Calculated properties

We ran r2SCAN with a full core hole on an O atom (neighbours Ga at 1.81 Å (which has 5 O), Zn at 2.01 Å (4 O), In at 2.09 Å (6 O), In at 2.48 Å (6 O)) in non-crystalline In–Ga–Zn oxide with [In]:[Ga]:[Zn] = 3:1:2 (defect-free, quenched sample 2, 1 eV broadening, energy scale calibrated to ZnO's measured peak) (remark: such values missed their lab check; a learned potential made the glass) and found that its peak energy of the O K-edge absorption (5th of 5 peaks) is 544.7 eV.
We ran optB88-vdW//rev-vdW-DF2 on adsorbed CH$_{3}$ on Si-terminated IrSi(011), with lattice axes ordered b < a < c (1.57 nm² cell) (remark: not checked against measurements) and found that its mean adsorption energy per adsorbate (negative if bound) (0.6 per nm²) is -2.66 eV, its mean adsorption energy per adsorbate (negative if bound) (2.5 per nm²) is -2.68 eV, its mean adsorption energy per adsorbate (negative if bound) (5.1 per nm²) is -2.66 eV, its mean adsorption energy per adsorbate (negative if bound) (6.4 per nm²) is -2.49 eV, its mean adsorption energy per adsorbate (negative if bound) (7.6 per nm²) is -2.35 eV and its mean adsorption energy per adsorbate (negative if bound) (8.9 per nm²) is -2.22 eV.
We ran CCSD(T)//ωB97X-D3(BJ) on the gas-phase dissociative ionization e⁻ + InMe(SiMe3) → InMe⁺ + SiMe3 + 2 e⁻ (remark: not checked against measurements) and found that its thermochemical threshold energy at 0 K is 8.46 eV.
When gaseous Cr(acac)3⁺ (triplet, cation of: tris(acetylacetonato)chromium) is calculated with ωB97X-D3(BJ) (remark: a ground state's spin is unsure), the shortest Cr-O distance (center to ligand) is 1.905 Å, the longest Cr-O distance (center to ligand) is 2.061 Å, the smallest O-Cr-O angle is 86 degrees and the largest O-Cr-O angle is 177 degrees.
We ran RPBE//r2SCAN+rVV10 on hydroxylated MgO(111), with 13.1 bridging OH per nm², after replacing 6.6 OH per nm² by Cl (0.92 nm² cell) and found that its shift of the vacuum level from the unmodified surface (against the potential deep in the slab) is 3.53 eV.
When aqueous-phase H$_{3}$PO$_{4}$ attack cleaving the Hf–N linkage of the Hf(OH)$_{3}$-NHHf(OH)$_{3}$ cluster representing an oxidized hafnium nitride surface (3 further explicit waters, etchant at 1 mol/L, a path on which the metal first binds the new group) is calculated with PBE0-D3(BJ)/SMD//B3LYP-D4 (remark: this method missed its lab check; includes the metal's uptake of water; the metal may hold too few waters; forms with a further bridge, which can be much lower, were left out), the Gibbs energy of the reactant complex relative to the separated reactants (25 °C) is -131.9 kJ/mol, the Gibbs energy of the first transition state relative to the separated reactants (Hf-O forms, 25 °C) is -117.8 kJ/mol, the Gibbs energy of the intermediate relative to the separated reactants (with the bond whole and a new group other than water on the metal, 25 °C) is -188.4 kJ/mol and the Gibbs energy of the product complex relative to the separated reactants (25 °C) is -233.4 kJ/mol.
When W on Y's site in cubic Y2O3 (space group Ia-3) (on the 8a site with 6 O neighbours at a mean 2.28 Å) is calculated with hybrid DFT (HSE06), the highest stable charge is 3 e.
We ran DFT (PBEsol) on rutile TiO2 with 2 Al for Ti and 2 interstitial Li in 8 formula units (lowest arrangement found, stress-free, space group C2, the ideal rutile cell's axes a ≤ b, single domain at 0 K and fixed strain) (remark: the same calculation in r2SCAN+rVV10 missed its lab check; undoped rutile TiO2 comes out much too soft) and found that its permittivity between fields of ±1 MV/cm (along c) is 55.0, its polarization induced by 1 MV/cm (along c, in the stiffer sense) is 4.74 μC/cm², its energy density stored at 1 MV/cm (along c, in the stiffer sense) is 2.35 J/cm³, its polarization induced by 1 MV/cm (along c, in the softer sense) is 4.83 μC/cm² and its energy density stored at 1 MV/cm (along c, in the softer sense) is 2.40 J/cm³.